Calculated properties

Crystal, Space group, System, Theory, Remark, Result
HfZrO4, Cmmm, Ag on Zr's site, HSE06 hybrid DFT, less sure for a partly filled d or f shell; a charge may not be stable; the host's gap may be too narrow, (+/0) level relative to the valence band maximum 0.78 eV; (+/0) level's depth below the conduction band minimum 4.58 eV; (0/-) level relative to the valence band maximum 0.99 eV; (0/-) level's depth below the conduction band minimum 4.37 eV
AlCTi2, "P6_3/mmc, No. 194", "diffusion of interstitial P, at the highest saddle for 3D diffusion, P coordinated by 3 Ti and 3 Al, host C displaced off lattice sites", r2SCAN meta-GGA, -, "ħω of P (softer of two modes perpendicular to the path, fixed host) 39 meV; upper local-mode energy ħω_⊥ of phosphorus transverse to the path (frozen host) 63 meV"
m-hafnium dioxide, -, "Si incorporated on the Hf sublattice paired with Si incorporated on the Hf sublattice, spin-polarized, total moment 1 μB at charge state +1 and 0 μB at charge state 0", DD-r2SCAN, -, generalised configuration coordinate offset ΔQ between the +1 and 0 charge states 3.64 amu^½ Å; largest single-atom relaxation between charge states +1 and 0 0.25 Å
adsorbate-free Cu(100), -, "C atom (bonded to O and 2 C, and to Cu of the surface; C-O 1.32 Å, C-C 1.39 to 1.52 Å, C-surface Cu 2.28 Å) of intact adsorbed hexafluoroacetylacetone (enol), surface coverage 0.99 nm⁻²", r2SCAN on r2SCAN+rVV10 geometries, -, ground-state partial charge on C from Bader analysis 0.67 e; q_Bader(C) with the core hole (hole charge included) -0.51 e; core-hole-induced increase in the adsorbate's Bader electron count (overestimates CT) 0.78